Task: estimate the TASK result for a Ge dangling bond back-bonded to three O atoms near the GeO2/Ge(001) interface (d_int = 3.6 Å (in a-GeO2, from interface #2)) (remark: one site in one model; shallow levels aren't counted).
Answer: equilibrium trap charge state with EF at Ev of Ge 0.00 e and stable defect charge at the n-type limit of the Ge gap (EF = E_CBM) -1 e